{"formula": "Fe2CO", "sg": "R-3m", "xc": "DFT-PBE", "electronic DOS in a window of about ±0.2 eV centered on the Fermi energy [states/eV per atom]": 0.864, "avg. Fermi velocity vF [10⁵ m/s]": 1.933, "spin polarisation in the vicinity of the Fermi level [%]": -79.26, "largest on-site spin moment [μB]": 2.021}
{"formula": "ordered Ga0.5Al0.5N", "sg": "Pmn21", "case": "+1.5% biaxial strain in the (100) plane", "xc": "DFT-PBEsol", "cell length a [Å]": 3.119, "length of lattice vector b [Å]": 5.531, "length of lattice vector c [Å]": 5.169, "volumetric mass density [g/cm3]": 4.645, "average distance from each atom to its closest neighbor [Å]": 1.915, "shortest N nearest-neighbour distance [Å]": 1.903}